Calculated properties

We ran DFT-r2SCAN on Sc3Ni2Zn (space group P4/mmm) (+1.2% biaxial strain in the (100) plane) (remark: without LO-TO splitting) and found that its highest zone-center phonon frequency is 264 cm⁻¹.
When ordered ScAl0.5In0.5 (space group Fm-3m) is calculated with DFT-PBEsol (remark: without LO-TO splitting), the highest zone-center phonon frequency is 253 cm⁻¹.
We ran DFT-HSE06 on Ru3RhSn8 (space group P422) (+2% isotropic strain within the (100) plane) (remark: without LO-TO splitting) and found that its highest zone-center phonon frequency is 229 cm⁻¹.
We ran DFT-r2SCAN on nickel monogermanide (space group P4/nmm) (-4.5% (110) biaxial strain, out-of-plane dimension fixed) (remark: without LO-TO splitting) and found that its highest zone-center phonon frequency is 370 cm⁻¹.
We ran PET-MAD-S 1.6 (machine-learned potential) on NaGaAs (space group C2/m) (at 1.5 GPa) (remark: without LO-TO splitting) and found that its highest zone-center phonon frequency is 270 cm⁻¹.
We ran DFT-PBEsol on CaYCo2Ge2 (space group P-3m1) (remark: without LO-TO splitting) and found that its highest zone-center phonon frequency is 258 cm⁻¹.
We ran DFT-PBEsol on Ta2Mn (space group P21/m) (remark: without LO-TO splitting) and found that its highest zone-center phonon frequency is 249 cm⁻¹.
When MgCa3O4 (space group P-43m) (lattice parameters set to MgCd3O4 values) is calculated with GAM (remark: without LO-TO splitting), the highest zone-center phonon frequency is 475 cm⁻¹.
When SrLaAu2P2 (space group P-3m1) is calculated with DFT-PBEsol (remark: without LO-TO splitting), the highest zone-center phonon frequency is 261 cm⁻¹.
When Ga2AlP2As (space group P-3m1) (at 4.5 GPa) is calculated with DFT-r2SCAN (remark: without LO-TO splitting), the highest zone-center phonon frequency is 305 cm⁻¹.
When TiZr3Nb2N6 (space group P-6m2) is calculated with DFT-HSE06 (remark: without LO-TO splitting), the highest zone-center phonon frequency is 682 cm⁻¹.
We ran DFT-r2SCAN on YAgTe2 (space group P-3m1) (remark: without LO-TO splitting) and found that its highest zone-center phonon frequency is 179 cm⁻¹.
When HfMo3CN3 (space group Amm2) is calculated with SevenNet-l3i5 (machine-learned potential) (remark: doubtful: it relaxed to a cell whose proportions differ from the given one's by over 8%; without LO-TO splitting), the highest zone-center phonon frequency is 648 cm⁻¹.
When Pb4SnS4Se (space group R3m) is calculated with DFT-HSE06 (remark: without LO-TO splitting), the highest zone-center phonon frequency is 237 cm⁻¹.
When AuSn2 (space group R-3m) is calculated with DFT (LDA) (remark: without LO-TO splitting), the highest zone-center phonon frequency is 122 cm⁻¹.
When La2Pd2O3N (space group Fmmm) (lattice parameters set to La2Ni2O3N values) is calculated with DFT-PBEsol (remark: without LO-TO splitting), the highest zone-center phonon frequency is 946 cm⁻¹.
We ran PET-OMat-S (machine-learned potential) on TiIr6Rh (space group Fm-3m) (remark: without LO-TO splitting) and found that its highest zone-center phonon frequency is 208 cm⁻¹.
We ran PBEsol+D3(BJ)-ATM on GaAlBP3 (space group Imm2) (remark: without LO-TO splitting) and found that its highest zone-center phonon frequency is 654 cm⁻¹.
We ran GAM on tungsten triselenide (space group Im-3) (remark: without LO-TO splitting) and found that its highest zone-center phonon frequency is 244 cm⁻¹.
When GaAl2PAs2 (space group Immm) is calculated with DFT-HSE06 (remark: without LO-TO splitting), the highest zone-center phonon frequency is 287 cm⁻¹.
When Ta3Tl (space group P4/mmm) (at 4.5 GPa) is calculated with DFT-HSE06 (remark: without LO-TO splitting), the highest zone-center phonon frequency is 193 cm⁻¹.
We ran DFT (LDA) on In2SnF4 (space group I4/mmm) (remark: without LO-TO splitting) and found that its highest zone-center phonon frequency is 335 cm⁻¹.
We ran DFT-r2SCAN on K2NaLiZn2Se4 (space group C222) (remark: without LO-TO splitting) and found that its highest zone-center phonon frequency is 396 cm⁻¹.
When Na2Be2PAs (space group P-6m2) is calculated with DFT-PBEsol (remark: without LO-TO splitting), the highest zone-center phonon frequency is 628 cm⁻¹.